DFT results

*CF₃CO → *CF₂CO + *F over Rh(100) | RPBE//rev-vdW-DF2 | ETS − EIS, with the adsorbed reactant as initial state 1.28 eV
TiF₄* → TiF₃* + F* on Si-terminated C54-TiSi₂(111) with 10.3 Cl/nm² preadsorbed, in-plane cell area 1.36 nm² | optB88-vdW//rev-vdW-DF2 (remark: the same calculation in rev-vdW-DF2 missed its lab check on clean surfaces' barriers; the surface itself rearranges; the layer rearranges into a lower form than its reference; counts from the reactant's rearranged layer; the top may be too high, as its layer is in a higher form than the reactant's; may include a further rebuilding of the surface; a lower path, on which other bonds change too, may exist; only an estimate, as no saddle converged) | ETS − EIS, with the adsorbed reactant as initial state 2.57 eV
Ir(111) surface step HCHO(a) → CH₂(a) + O(a) (1.9 MeCp/nm² preadsorbed), in-plane cell area 1.61 nm² | rev-vdW-DF2 (remark: this method missed its lab check on clean surfaces' barriers) | ETS − EIS, with the adsorbed reactant as initial state 0.99 eV
the reaction Al(iPr-amd)(CH3)* → Al(iPr-amd)* + CH3* on Al-terminated NiAl(100), iPr-amd: N,N'-diisopropylacetamidinate | r2SCAN+rVV10//rev-vdW-DF2 (remark: the same calculation in rev-vdW-DF2 missed its lab check; a much lower path may exist) | ETS − EIS, with the adsorbed reactant as initial state 1.29 eV
reaction Al(CH3)2(Cp)* → Al(CH₃)₂* + (Cp)* on Al/Ir-terminated IrAl(110) | RPBE//rev-vdW-DF2 (remark: an adsorbate's ring lies on the surface, and has nearly left its metal) | ETS − EIS, with the adsorbed reactant as initial state 0.46 eV
reaction MoHCp2* → MoCp2* + H* on Si-terminated Mo5Si3(110) | RPBE//rev-vdW-DF2 | ETS − EIS, with the adsorbed reactant as initial state 0.62 eV
reaction Al(CH3)2Cl* → Al(CH3)Cl* + CH3* on Al-terminated γ-TiAl(110) precovered with 7.3 Br per nm², in-plane cell area 1.37 nm² | rev-vdW-DF2 (remark: this method missed its lab check on clean surfaces' barriers; the surface itself rearranges; the layer has a lower arrangement that the search missed; the barrier may be too high, as the path starts above the reactants' lowest state; may include a further rebuilding of the surface) | ETS − EIS, with the adsorbed reactant as initial state 0.86 eV
the reaction AlCpI2* → AlCpI* + I* on Al/Cu-terminated η2-CuAl(001) (axes b < c < a) | r2SCAN+rVV10//rev-vdW-DF2 (remark: the same calculation in rev-vdW-DF2 missed its lab check; an adsorbate's ring lies on the surface, and has nearly left its metal; the barrier may be too low, as DFT didn't follow the whole path) | ETS − EIS, with the adsorbed reactant as initial state 0.37 eV
SiI₃(ads) → SiI₂(ads) + I(ads) on hexagonal MoSi₂(101̄1) (Si termination) | rev-vdW-DF2 (remark: this method missed its lab check; the surface itself rearranges; an adsorbate has partly split; further bonds break past the saddle) | ETS − EIS, with the adsorbed reactant as initial state 0.04 eV
reaction Zr(CH3O)(MeCp)(CH3)* → Zr(CH3O)(MeCp)* + CH3* on Al-terminated D023-ZrAl3(110) | optB88-vdW//rev-vdW-DF2 (remark: the same calculation in rev-vdW-DF2 missed its lab check) | ETS − EIS, with the adsorbed reactant as initial state 0.28 eV
bond scission in HCOOH* to give HCO* and OH* on Ru(0001) with a pre-existing CH₂CHCHCH₂ adlayer of density 2.0 nm⁻², in-plane cell area 1.02 nm² | rev-vdW-DF2 (remark: this method missed its lab check on clean surfaces' barriers) | ETS − EIS, with the adsorbed reactant as initial state 0.33 eV | ΔETS relative to the clean surface (gas-phase reference for both) 0.07 eV
decomposition of SiH₄* to SiH₃* + H* over Mo(110) in the presence of coadsorbed cyclopentadienyl (Cp) at 2.3 nm⁻², in-plane cell area 1.75 nm² | RPBE//rev-vdW-DF2 (remark: an adsorbed state may be short-lived; it may split as it lands) | ETS − EIS, with the adsorbed reactant as initial state 0.02 eV
reaction Co(iPr-amd)2* → Co(CH3CH(CH3)NC(CH2)NCH(CH3)CH3)(iPr-amd)* + H* on Si-terminated CoSi2(111) precovered with 6.1 H per nm², 1.49 nm² cell, iPr-amd: N,N'-diisopropylacetamidinate | rev-vdW-DF2 (remark: this method missed its lab check on clean surfaces' barriers) | ETS − EIS, with the adsorbed reactant as initial state 0.85 eV
H atom transfer from adsorbed CH₃N(CH₂)CH₂ to the Al-terminated Ni₂Al₃(101̄1) surface, leaving CH₃N(CH)CH₂* | rev-vdW-DF2 (remark: this method missed its lab check) | ETS − EIS, with the adsorbed reactant as initial state 1.26 eV
the reaction Cu(CF3C(O)CC(CF3)O)(cod)* → Cu(cod)* + CF3C(O)CC(CF3)O* on Al-terminated θ-CuAl2(001), cod: 1,5-cyclooctadiene | optB88-vdW//rev-vdW-DF2 (remark: the same calculation in rev-vdW-DF2 missed its lab check) | ETS − EIS, with the adsorbed reactant as initial state 0.14 eV
SiH₂I₂* scission to SiH₂I* + I* on Si-terminated PtSi (011) (axis convention b < a < c) precovered by 15.8 Si nm⁻², in-plane cell area 1.58 nm² | optB88-vdW//rev-vdW-DF2 (remark: the same calculation in rev-vdW-DF2 missed its lab check on clean surfaces' barriers; the search may have missed a lower arrangement of the layer) | ETS − EIS, with the adsorbed reactant as initial state 0.30 eV | saddle-point energy with respect to the gaseous reactant -0.43 eV